DFT results

At the r2SCAN+U level, Ba2TiReO6 (P4/mmm) shows a computed minimum vertical gap between the valence and conduction bands of 1.28 eV.
At the HSE06 level, trigonal Li2ZrF6 shows a computed minimum vertical gap between the valence and conduction bands of 9.13 eV.
According to HSE06+D3, Li2PbO2 (Imm2) has a computed minimum vertical gap between the valence and conduction bands of 3.09 eV, a mass density of 7.42 g/cm3 and a ΔE vs. competing phases of 107 meV per atom.
At the HSE06 level, HgZn2FeS4 (P-4m2) shows a computed minimum vertical gap between the valence and conduction bands of 2.42 eV.
According to HSE06, ZnCo2S4 (Pnma) has a computed minimum vertical gap between the valence and conduction bands of 0.66 eV.
At the r2SCAN+U level, LiCuFeF6 (P42nm) shows a computed minimum vertical gap between the valence and conduction bands of 0.84 eV.
At the r2SCAN level, CsTlPb (Cm) (no spin) shows a computed minimum vertical gap between the valence and conduction bands of 0.65 eV.
According to HSE06, Cs2AgLaCl6 (Fm-3m) has a computed minimum vertical gap between the valence and conduction bands of 5.56 eV.
According to HSE06, Ge-III has a computed minimum vertical gap between the valence and conduction bands of 0.96 eV.
In experiments on LiGaO2 (orthorhombic, Pna21), the band gap is 5.6 eV. At the r2SCAN level, LiGaO2 (I41/amd) shows a computed minimum vertical gap between the valence and conduction bands of 4.58 eV.
According to HSE06, YScF6 (Fm-3m) has a computed minimum vertical gap between the valence and conduction bands of 9.37 eV.
According to r2SCAN, La2CdSnO6 (R3) has a computed minimum vertical gap between the valence and conduction bands of 3.42 eV.
Experiment gives Li3NbS4 (rock salt) a density of 2.92 g/cm³ (powder, mechanochemically prepared, may contain amorphous phase, gas pycnometry). According to HSEsol, Li3NbS4 (I-43m) has a computed minimum vertical gap between the valence and conduction bands of 2.23 eV, a mass density of 3.04 g/cm3 and a ΔE vs. competing phases of 17 meV per atom.
According to HSE06, Ba5O3I4 (Imm2) has a computed minimum vertical gap between the valence and conduction bands of 3.77 eV.
According to HSE06, Cs2La3YCl14 (P21/m) has a computed minimum vertical gap between the valence and conduction bands of 5.80 eV.
According to HSE06, RbBaAlF6 (P3m1) has a computed minimum vertical gap between the valence and conduction bands of 9.86 eV, a mass density of 4.64 g/cm3 and a ΔE vs. competing phases of 12 meV per atom.